r2SCAN+rVV10 gives adsorbed N<sub>2</sub>O on hydroxylated alpha-Al<sub>2</sub>O<sub>3</sub>(0001), 15.3 bridging OH/nm² (undissociated, 0.73 molecules/nm²) (remark: not checked against measurements) an adsorption energy (negative if bound) of -0.35 eV.